Simulation summary

| Crystal | System | Theory | Remark | Result |
|---|---|---|---|---|
| TiN(001)/a-HfO₂/TiN(001) stack | Hf atom (bonded to 7 O at 2.07 to 2.38 Å and 1 N at 2.61 Å; 2.7 Å into the amorphous HfO2 from the electrode's outer plane) in a stack | LAK ΔSCF on r2SCAN geometries | atoms' shifts narrowly missed their lab check; one small model of the interface; the stack has a lower, rebuilt form; a final state screened by an electron from the metal, up to 1 eV under the poorly screened one; the oxide's binding energies are probably too high | Hf 4f binding energy relative to gas-phase HfF₄ (solid referenced to the Fermi level, gas to the vacuum level) -7.81 eV |
| monoclinic HfO2(001) between TaN(001) electrodes | Hf atom (bonded to 5 O at 2.02 to 2.25 Å and 1 N at 2.20 Å; 2.4 Å into the monoclinic HfO2(001) from the electrode's outer plane) in a stack | PBEsol ΔSCF on r2SCAN geometries | atoms' shifts narrowly missed their lab check; one small model of the interface; the stack has a lower, rebuilt form; a final state screened by an electron from the metal, up to 1 eV under the poorly screened one; the oxide's binding energies are probably too high | Hf 4f binding energy relative to gas-phase HfF₄ (solid referenced to the Fermi level, gas to the vacuum level) -8.44 eV |
| bilayer of a-HfO₂ on top of a-In₃GaZn₂O₈ | mean line of the regular Hf atoms inside the amorphous HfO2 in a stack | r2SCAN ΔSCF on HSE06 geometries | one small model of the interface | ΔEB(Hf 4f) relative to HfF₄(g) (solid from E_VBM of a-In₃GaZn₂O₈, gas from E_vac) -10.42 eV |
| monoclinic HfO2(010) between Pt(111) electrodes | Hf atom (bonded to 5 O at 1.96 to 2.69 Å and 1 Pt at 2.62 Å; 2.5 Å into the monoclinic HfO2(010) from the electrode's outer plane) in a stack | LAK ΔSCF on r2SCAN geometries | atoms' shifts narrowly missed their lab check; one small model of the interface; the oxide's binding energies are probably too high | Hf 4f binding energy relative to gas-phase HfF₄ (solid referenced to the Fermi level, gas to the vacuum level) -9.50 eV |